Formula	Symmetry	System	Functional	Remark	¹⁷⁷Hf Fermi contact hyperfine interaction [MHz]	¹⁷⁷Hf anisotropic hyperfine parameter b (A∥ = a + 2b) [MHz]
HfO2	Pca21	Sr on Hf's site next to Y on Hf's site, charge 0, spin 1/2, about C1 symmetry, nucleus: Hf with 7 O at 2.02 to 2.25 Å, 4.39 Å from the atom with the most spin	DD-PBE0 on HSE06 geometries	a lower, rearranged state exists; the electron may be partly the host's own; the isotropic part lacks core polarization	5.00	2.58